Calculated properties

compound  symmetry  method  minimum of the magnetic-ion character at the VBM and at the CBM (DMFT, 0 if gapless or if the gap is set by a wide band) [%]
orthorhombic Li1 Nb2 O5  Cmcm  PBEsol+DMFT at 600 K  0.00